Simulation summary

orthorhombic RbHg2ScTe4 (I222), +0.75% shear strain between [010] and [100] by r2SCAN -> mean electron effective mass 0.59 m_e
orthorhombic LuVPO (Pmma), -1% biaxial strain in the (100) plane by PBEsol+DMFT -> largest lasting moment of a d shell in the paramagnet 2.818 μB, largest instantaneous moment of a d shell 2.999 μB
monoclinic Y2Zn2Cu (C2/m) by HSE06 -> calculated band gap 0.00 eV
Ga7P2N2Sb3 (R3m) by PET-OMat-S (machine-learned potential) -> lowest optical phonon at the zone centre (negative if imaginary) 26.41 cm⁻¹